Relaxed structures from a DFT study of atomic I adsorbed on Si-terminated CoSi2(111) precovered with 3.4 (EtCp) per nm²

They can include metastable forms and reference structures, such as a clean host or a free molecule. Learned potentials proposed many of the starting structures, and made any amorphous part.

A slab (C35Co48H45Si96), relaxed in rev-vdW-DF2 with the first 72 atoms held:
224
Lattice="13.1029 0 0 -6.5515 11.3475 0 0 0 30" pbc="T T F"
Si 4.368 0 6
Si 10.919 0 6
Si 1.092 1.891 6
Si 7.643 1.891 6
Si -2.184 3.783 6
Si 4.368 3.783 6
Si 1.092 5.674 6
Si 7.643 5.674 6
Si -2.184 7.565 6
Si 4.368 7.565 6
Si -5.46 9.456 6
Si 1.092 9.456 6
Co 2.184 0 6.772
Co 8.735 0 6.772
Co -1.092 1.891 6.772
Co 5.46 1.891 6.772
Co 2.184 3.783 6.772
Co 8.735 3.783 6.772
Co -1.092 5.674 6.772
Co 5.459 5.674 6.772
Co -4.368 7.565 6.772
Co 2.184 7.565 6.772
Co -1.092 9.456 6.772
Co 5.459 9.456 6.772
Si 0 0 7.544
Si 6.551 0 7.544
Si 3.276 1.891 7.544
Si 9.827 1.891 7.544
Si 0 3.783 7.544
Si 6.551 3.783 7.544
Si -3.276 5.674 7.544
Si 3.276 5.674 7.544
Si 0 7.565 7.544
Si 6.551 7.565 7.544
Si -3.276 9.456 7.544
Si 3.276 9.456 7.544
Si 2.184 0 9.088
Si 8.735 0 9.088
Si -1.092 1.891 9.088
Si 5.46 1.891 9.088
Si 2.184 3.783 9.088
Si 8.735 3.783 9.088
Si -1.092 5.674 9.088
Si 5.459 5.674 9.088
Si -4.368 7.565 9.088
Si 2.184 7.565 9.088
Si -1.092 9.456 9.088
Si 5.459 9.456 9.088
Co 0 0 9.861
Co 6.551 0 9.861
Co 3.276 1.891 9.861
Co 9.827 1.891 9.861
Co 0 3.783 9.861
Co 6.551 3.783 9.861
Co -3.276 5.674 9.861
Co 3.276 5.674 9.861
Co 0 7.565 9.861
Co 6.551 7.565 9.861
Co -3.276 9.456 9.861
Co 3.276 9.456 9.861
Si 4.368 0 10.633
Si 10.919 0 10.633
Si 1.092 1.891 10.633
Si 7.643 1.891 10.633
Si -2.184 3.783 10.633
Si 4.368 3.783 10.633
Si 1.092 5.674 10.633
Si 7.643 5.674 10.633
Si -2.184 7.565 10.633
Si 4.368 7.565 10.633
Si -5.46 9.456 10.633
Si 1.092 9.456 10.633
Si 6.554 0.019 12.172
Si 3.235 1.893 12.183
Si 9.837 1.889 12.168
Si -0.01 3.778 12.167
Si 6.57 3.811 12.185
Si -3.265 5.654 12.187
Si 3.278 5.687 12.164
Si -0.019 7.567 12.181
Si 6.55 7.57 12.177
Si -3.285 9.456 12.167
Si 3.301 9.474 12.174
Si 6.552 11.328 12.185
Co 4.359 0.014 12.923
Co 7.651 1.906 12.938
Co 4.374 3.776 12.913
Co 1.084 5.67 12.924
Co 1.099 9.469 12.907
Co 10.941 0.024 12.981
Co 1.04 1.888 12.991
Co 10.934 3.748 12.993
Co 7.661 5.705 12.974
Co -2.213 7.564 12.976
Co 4.376 7.574 12.955
Co 7.654 9.433 12.967
Si 2.182 3.787 13.636
Si -1.087 9.47 13.629
Si 8.742 0.01 13.669
Si 5.465 1.9 13.684
Si 8.738 3.794 13.68
Si -1.088 5.666 13.67
Si 5.451 5.683 13.674
Si 2.185 7.575 13.66
Si 5.458 9.454 13.725
Si -4.375 11.342 13.663
Si 11.994 1.886 13.845
Si 8.722 7.572 13.809
Si 4.376 0.028 15.214
Si 7.665 1.901 15.245
Si 4.376 3.762 15.216
Si 1.113 5.678 15.216
Si 1.124 9.491 15.202
Si 10.934 0.037 15.317
Si 1.026 1.92 15.319
Si 10.934 3.723 15.327
Si 7.605 5.757 15.308
Si -2.26 7.59 15.279
Si 4.309 7.586 15.31
Si 7.633 9.415 15.285
Co 2.16 0.012 15.93
Co 2.209 3.791 15.899
Co 8.719 3.846 15.942
Co -1.108 5.673 15.944
Co 5.401 5.654 15.939
Co 2.124 7.591 15.949
Co -1.068 9.46 15.893
Co 2.213 11.331 15.948
Co 5.479 1.884 16.002
Co 5.45 9.471 16.004
Co -4.399 7.62 16.282
Co 11.958 1.914 16.366
Si -0.033 7.564 16.505
Si 3.28 1.895 16.572
Si 6.524 3.811 16.599
Si -3.255 5.67 16.618
Si 0.019 11.332 16.604
Si 6.558 11.297 16.646
Si 0.075 3.896 16.746
Si -3.195 9.585 16.676
Si 9.627 1.923 16.834
Si 3.265 5.671 16.778
Si 6.367 7.531 16.848
Si 3.283 9.464 16.861
C 1.533 7.584 17.939
C -4.287 8.353 18.193
C -1.055 2.568 18.311
C -0.579 1.185 18.447
H 7.847 1.775 18.384
C 2.297 6.351 18.449
C -3.807 6.973 18.398
H 0.535 7.542 18.466
H 7.819 8.671 18.482
C 2.257 8.798 18.528
H 1.638 5.49 18.631
H 4.83 7.348 18.553
C -3.193 9.278 18.632
C 8.887 1.994 18.706
H 11.068 2.882 18.674
C 0.092 3.471 18.683
H 1.599 9.663 18.706
H 11.81 0.432 18.798
H 8.567 6.245 18.768
C 5.913 7.391 18.773
H 2.984 3.64 19.003
C 0.761 1.279 19.052
H 8.613 4.212 19.131
C -2.512 7.109 19.086
H -3.464 10.213 19.136
C 1.151 2.581 19.195
H 6.19 5.17 19.207
H 1.359 0.409 19.327
H -0.145 4.37 19.268
C -2.178 8.426 19.255
H -1.934 6.254 19.44
H -0.29 9.416 19.367
H 6.009 9.565 19.443
H 2.95 11.264 19.375
C 8.982 3.253 19.486
C 9.431 0.971 19.626
H 3.676 1.301 19.558
C 6.309 6.194 19.561
C 2.94 6.872 19.676
C 6.198 8.52 19.695
C 2.434 3.077 19.784
C 2.879 8.23 19.76
C -1.052 8.999 20.053
C 3.348 1.994 20.351
H 3.401 6.223 20.424
H 2.195 3.823 20.567
H 0.041 7.161 20.553
H -1.44 9.882 20.594
C 9.538 2.999 20.71
H 4.107 9.722 20.694
C 9.824 1.572 20.786
H 4.253 2.441 20.789
C 6.77 6.595 20.781
C 6.713 8.049 20.87
C 3.247 9.074 20.942
H 2.842 1.407 21.134
C -0.423 8.027 21.05
H 2.409 9.774 21.126
H -1.238 4.524 21.187
H -3.86 9.129 21.395
H 9.414 4.972 21.509
H 10.284 1.073 21.642
H 7.124 5.936 21.576
H 0.362 8.523 21.637
H -1.184 7.644 21.747
C 9.835 3.994 21.791
H 6.893 9.91 21.897
C 7.178 8.854 22.045
C -1.766 4.144 22.075
H 4.398 7.611 22.076
C 3.544 8.288 22.216
H -1.309 3.179 22.34
C -4.409 8.754 22.271
H -4.101 7.709 22.427
H 2.676 7.682 22.515
H 9.327 3.685 22.723
H -1.586 4.846 22.902
H 6.657 8.513 22.958
H 3.785 8.97 23.045
H -4.1 9.336 23.151
